First-principles data

Calculations on Ti2Pt3Zn2 (space group R-3m) with optB88-vdW (remark: doubtful: it includes the strain energy of another functional's geometry) yield an E_form of -0.71 eV per atom.
With PET-OMat-S (machine-learned potential), we obtain for hexagonal Y₂Ag (space group P6̄2m, #189) an E_form of -0.18 eV per atom.
Calculations on triclinic Sr₂Ca₂MgAg (space group P1̄, #2) with DFT (PBEsol) yield an E_form of -0.09 eV per atom.
Calculations on triclinic ordered CoSbTe₀.₂₅S₀.₇₅ (space group P1, #1) with OFR2 (remark: doubtful: it includes the strain energy of another functional's geometry) yield an E_form of -0.37 eV per atom.
With hybrid DFT (HSE06), we obtain for Zr3ZnIn2 (space group P4/mmm) (remark: doubtful: it includes the strain energy of another functional's geometry) an E_form of -0.36 eV per atom.
With r2SCAN+rVV10, we obtain for monoclinic Ir₄In₃Sn₃ (space group P2/m, #10) an E_form of -0.23 eV per atom.
Calculations on Zr10Ga6N (space group P-31m) with BEEF-vdW (remark: doubtful: it includes the strain energy of another functional's geometry) yield an E_form of -0.69 eV per atom.
With DFT (LDA), we obtain for OsRuAl4 (space group Pmc21) (remark: doubtful: it includes the strain energy of another functional's geometry) an E_form of -0.50 eV per atom.
Calculations on rhombohedral Mg₄Au₃Cu (space group R3̄m, #166) with MACE-MPA-0 (machine-learned potential) yield an E_form of -0.48 eV per atom.
Calculations on tetragonal Y₈InSe₄ (space group I4/m, #87) with PET-OMat-S (machine-learned potential) yield an E_form of -1.10 eV per atom.
Calculations on triclinic Sn₄RuP₄ (space group P1, #1) with PET-OMat-S (machine-learned potential) yield an E_form of -0.15 eV per atom.
With PET-OMat-S (machine-learned potential), we obtain for tetragonal AgCuSb (space group P4/nmm, #129) an E_form of 0.04 eV per atom.
Calculations on K2HgTe2 (space group C2/m) with DFT (LDA) (remark: doubtful: it includes the strain energy of another functional's geometry) yield an E_form of -0.67 eV per atom.
Calculations on a 2D sheet of rhombohedral Al₂B₄N₅P (space group R3, #146) (layer number N = 1) with PET-MAD-S 1.6+D3(BJ) (machine-learned potential) yield an E_form of -0.84 eV per atom.
With rev-vdW-DF2, we obtain for orthorhombic TiCl₂I (space group Cmcm, #63) an E_form of -1.57 eV per atom.
Calculations on tetragonal Zr₄TiZn (space group P4/mmm, #123) with SG4 (remark: doubtful: it includes the strain energy of another functional's geometry) yield an E_form of -0.05 eV per atom.
With MACE-MPA-0+D3(BJ) (machine-learned potential), we obtain for a 2D sheet of trigonal discandium trisulfide (space group P3̄m1, #164) (layer number N = 1) an E_form of -1.93 eV per atom.
With DFT (r2SCAN), we obtain for orthorhombic Y₂CoRh₃B₄C₂ (space group C222, #21) an E_form of -0.63 eV per atom.
With rVV10, we obtain for a 2D sheet of monoclinic ordered Hf₀.₅Zr₀.₅SSe (space group Cm, #8) (layer number N = 1) an E_form of -1.40 eV per atom.
With SCAN+rVV10, we obtain for a 2D sheet of monoclinic TaPt₂S₃Se₃ (space group Cm, #8) (layer number N = 1) (remark: doubtful: it includes the strain energy of another functional's geometry) an E_form of -0.55 eV per atom.
Calculations on cubic Ti₃NbAl₁₂ (space group Im3̄m, #229) with SCAN (remark: doubtful: it includes the strain energy of another functional's geometry) yield an E_form of -0.38 eV per atom.
With DFT (r2SCAN), we obtain for MoPtNi2 (space group I4/mmm) an E_form of -0.11 eV per atom.
With PET-OMat-S (machine-learned potential), we obtain for rhombohedral Ba₆IrPt (space group R3̄, #148) an E_form of -0.32 eV per atom.
Calculations on tetragonal BeHg₃S₄ (space group I4̄2m, #121) with DFT (PBEsol) yield an E_form of -0.40 eV per atom.